Computed values

the reaction Ru(cymene)(chd)* → Ru(chd)* + cymene* on Ru(10-11), chd: 1,3-cyclohexadiene, cymene: p-cymene | harmonic transition-state theory on rev-vdW-DF2 (remark: this method missed its lab check on barriers; an adsorbate's ring lies on the surface, and has nearly left its metal; the program warned about an electronic state; the path may rise further; only an estimate, as no saddle converged) | base-10 logarithm of the per-site reverse rate constant in s⁻¹ at 300 °C and unit coverages -29.1